crystal & symmetry & system & method & remark & surface energy [J m⁻²] \\
\hline
Ti2FeIr & P4/mmm & (110) surface, 8.4 Å film & DFT-PBEsol & - & 2.32 \\
SnFe3 (111) surface & Pm-3m & 8.6 Å thin film & DFT (LDA) & doubtful: it includes the strain energy of another functional's geometry & 1.62 \\